{"compound": "SiF2(CH3)2 adsorbed on Pt(111)", "method": "rev-vdW-DF2", "intramolecular C–Si bond length of the adsorbed species [Å]": 1.85, "maximum Si–F bond distance in the adsorbate [Å]": 1.62}